Ca$_2$AgUS$_5$ in Cmc2$_1$
functional: r²SCAN
closest Ag–S contact distance: 2.49 angstrom
closest U–S contact distance: 2.54 angstrom
closest Ca–S contact distance: 2.79 angstrom